First-principles data

| Compound | Space group | Functional | Result |
|---|---|---|---|
| AlGe8Sb | Imm2 | r2SCAN+rVV10 | computed band-gap energy 0.30 eV |
| intermetallic YZr$_3$Mn$_4$Fe$_{16}$ | P-43m, cubic | DFT (r2SCAN) | V/N 14.1 Å³ per atom |